Simulation summary

1. trigonal HfTiTaN3 (#156): PBE density of states within about 0.4 eV of the Fermi energy 0.376 states/eV per atom
2. cubic calcium zirconium oxide (#221): r2SCAN (remark: doubtful) lowest zone-center optical phonon frequency (negative if imaginary) -172.6 cm-1
3. orthorhombic Na2ScNiF7 (#74): r2SCAN magnetization M 0.0 μ_B/atom
4. GaAlSb2 (R3m), at 3 GPa: GLLB-SC computed energy band gap 1.0 eV